Computed values

Fe₃(AsO₄)₂(O₂)₄ [P-1, No. 2] | r²SCAN+U shifted to the HSE06 gap | 589 nm refractive index along an indicatrix axis inclined at 24° to b: 1.77 | index of refraction at 31° to the a-axis for a wavelength of 589 nm: 2.05 | RI at 589 nm (46° from the c axis): 2.08
YZrNi₁₀ [Pmmm, No. 47] | r²SCAN + spin-orbit coupling | Y orbital moment for magnetization along the c axis: -0.004 Bohr magnetons | Zr orbital moment for magnetization along the c axis: -0.006 Bohr magnetons
La₄AuN₂ [Cmcm, No. 63] | r2SCAN | DOS at the Fermi level (SOC included): 0.74 per eV per atom
Mn₄Pt₁₅Sn [P4/mmm, No. 123] | r²SCAN + spin-orbit coupling | Sn orbital moment for magnetization along the c axis: -0.003 Bohr magnetons | μ_orb of Sn (spins ∥ [110]): 0.000 Bohr magnetons
LiInMo2O8 [C2/c] | r2SCAN | polaronic hole mass: 10 m₀
TiCoNiPt [Pmmm] | r²SCAN + spin-orbit coupling | Ti orbital moment for magnetization along the c axis: -0.013 Bohr magnetons | Ni orbital moment for magnetization along the c axis: -0.004 Bohr magnetons | μ_orb of Co (spins ∥ b): 0.025 Bohr magnetons
Ruddlesden-Popper Ba₂SnO₄, hydrogen interstitial, in the growth that favours it most | r²SCAN with HSE06 band edges | defect formation energy E^f for a mid-gap Fermi level: 0.52 eV
Nb5Mo4Pt [P4/mmm] | r2SCAN | principal component of the electric field gradient at the platinum site: -17.5 ×10²¹ V/m² | platinum electric field gradient (EFG) asymmetry parameter: 0.00
LaIr₂In₇ [I4/mmm, No. 139] | r2SCAN | principal component of the electric field gradient at the iridium site: -4.18 ×10²¹ V/m² | iridium electric field gradient (EFG) asymmetry parameter: 0.00
Sc3MnCu2 [P4/mmm] | r²SCAN + spin-orbit coupling | Mn orbital moment for magnetization along the a axis: 0.007 Bohr magnetons | Mn orbital moment for magnetization along the c axis: 0.009 Bohr magnetons
CdI2-type HfSe₂, hydrogen interstitial | HSE06 | (1+/1−) transition level above the valence band: 0.85 eV | (1+/1−) transition level below the conduction band: 0.33 eV
NaAlSiO4 [Pca21], V on Al's site, site 4a at 0.22 0.55 -0.0, in the growth that favours it most | r²SCAN with HSE06 band edges | formation energy at the VBM for charge state +2: -4.30 eV | formation energy at the VBM for charge state +1: -2.56 eV | formation energy at the VBM for charge state 0: 0.74 eV | formation energy at the VBM for charge state -1: 6.97 eV
Na₂SrMnCl₆ [R3, No. 146] | r²SCAN + spin-orbit coupling | Mn orbital moment for magnetization along the c axis: 0.004 Bohr magnetons | Mn orbital moment for magnetization along the a axis: 0.004 Bohr magnetons
BaZrO₃ [R-3c, No. 167], zirconium interstitial | r²SCAN with HSE06 band edges | (0/1−) acceptor level below the conduction band: 0.38 eV | (1−/2−) double acceptor level below the conduction band: 0.23 eV
KPbFeOF₆ [P2₁/m, No. 11] | r²SCAN+U | effective hole mass 2° away from the [10−1] direction: 1.4 m₀ | hole effective mass along the b axis: 4.1 m₀ | effective mass of holes in the [101] direction: 5.2 m₀
Na₃Ag₃HgCl₈ [R-3m, No. 166] | r2SCAN | principal component of the electric field gradient at the mercury site: -0.192 ×10²¹ V/m² | mercury electric field gradient (EFG) asymmetry parameter: 0.00 | Hg quadrupolar coupling constant C_Q (absolute value): 1.79 MHz | Hg NQR frequency ν_NQR (highest line): 0.896 MHz